Computed values

* CoCl2(10-14) surface, reaction Co(CH3CN)* + 2 Cl* → Co vacancy + CoCl2(CH3CN)(g) at a top Co atom (originally bonded to 5 Cl), 1.49 nm² supercell: RPBE//r2SCAN+rVV10 (remark: not checked against measurements) energy required for desorption of the etch product 0.43 eV
* elementary step cyclo[CH(SiI2)CHCHCHCH]* → cyclo[CH(SiI)CHCHCHCH]* + I* over Si-terminated IrSi(011) (lattice parameters b < a < c): RPBE//rev-vdW-DF2 (remark: not checked against measurements) reaction energy E_rxn, non-interacting separate adsorbates -0.34 eV
* non-crystalline In–Ga–Zn oxide with [In]:[Ga]:[Zn] = 5:1:6, Zn atom (bonded to 4 O; 3.78 Å from the defect) at an O vacancy (charge +2; the missing O was bonded to 1 In and 3 Zn; nearest metals Zn at 1.8 Å, Zn at 2.4 Å, Zn at 2.5 Å, Zn at 2.9 Å and In at 3.2 Å): DFT (r2SCAN) (remark: such values missed their lab check; a learned potential made the glass) C_Q (e²qQ/h) of ⁶⁷Zn 23.7 MHz, η (EFG) 0.83
* amorphous In-Zn oxide (In:Zn = 1:1), Zn atom (neighbours O at 2.04, 2.06, 2.17 and 2.21 Å; H at 1.65 Å; nearest metal Zn at 2.96 Å; 1.65 Å from the defect) at interstitial H (charge -1; as H on metal; nearest metals Zn at 1.7 Å, Zn at 1.8 Å, In at 2.8 Å, Zn at 2.9 Å and Zn at 3.1 Å): LAK on r2SCAN geometries (remark: such values missed their lab check; a learned potential made the glass; usually not the lowest form at this charge) C_Q (e²qQ/h) of ⁶⁷Zn -14.8 MHz, η (EFG) 0.71
* gas-phase dissociation RhCp(C4H6)⁺ → Rh(C4H6)⁺ + Cp, ligand: butadiene: ωB97M-V//ωB97X-D3(BJ) (remark: not checked against measurements) ΔE_diss(0 K) 3.70 eV
* amorphous In-Ga-Zn oxide (In:Ga:Zn = 3:1:1), In atom (bonded to 6 O; 3.16 Å from the defect) at an O vacancy holding one H (charge +1; as H on metal; the missing O was bonded to 2 In and 1 Ga; nearest metals Ga at 1.6 Å, In at 2.2 Å, In at 2.6 Å, In at 3.2 Å and In at 3.6 Å): LAK on r2SCAN geometries (remark: such values missed their lab check, which had only other elements; a learned potential made the glass) ¹¹⁵In quadrupolar coupling constant C_Q 150 MHz
* S⁻ formation via the gas-phase ion-pair process SnS + e → S⁻ + Sn⁺ + e: PBE0-D3(BJ)//ωB97X-D3(BJ) (remark: not checked against measurements) thermochemical reaction threshold ΔE(0 K) 9.89 eV
* rupture of the B–O linkage in [B(OH)3-OSiH3]⁻, a molecular cluster model of borosilicate glass, on reaction with OH⁻ under aqueous conditions, explicit solvation by 3 extra waters, 1 molar etchant, dissociative channel: DLPNO-CCSD(T)/CBS//B3LYP-D4 plus ωB97M-V/SMD solvation (remark: this method missed its lab check; continuum solvation is poor at so high a charge) ΔG_RC relative to isolated reactants (T = 25 °C) 37.4 kJ/mol, Gibbs energy of the first transition state relative to the separated reactants (B-O breaks, 25 °C) 62.8 kJ/mol, Gibbs free energy of the intermediate (bond cleaved, nothing in its place) relative to the separated reactants at 25 °C 30.9 kJ/mol, Gibbs free energy of TS2 (B–O bond formation) relative to the separated reactants at 25 °C 62.5 kJ/mol, ΔG(separated reactants → product complex) at 25 °C 7.2 kJ/mol